Simulation summary

Pd1 Pt3 (Cmmm, orthorhombic), -0.5% uniaxial strain along [100] by CHGNet 0.3.0 (machine-learned potential) -> energy relative to the unstrained cell 0.110 meV/atom, uniaxial stress, positive in tension -0.442 GPa
Al1 As1 In1 Sb1 (Pmm2, orthorhombic), -1.2% biaxial strain in the (001) plane by PET-MAD-S 1.6 (machine-learned potential) -> energy relative to the unstrained cell 1.959 meV/atom, mean in-plane stress, positive in tension -0.921 GPa
Pb2 Se1 Sn1 Te2 (Cm, monoclinic), -2.25% biaxial strain in the (100) plane, other dimensions held by MACE-MPA-0 (machine-learned potential) -> energy relative to the unstrained cell 8.765 meV/atom, mean in-plane stress, positive in tension -1.991 GPa
Sn3S4Se2 (Cm), -1.5% biaxial strain in the (001) plane by PET-OMAD-S+D3(BJ) (machine-learned potential) -> energy relative to the unstrained cell 4.154 meV/atom, mean in-plane stress, positive in tension -2.114 GPa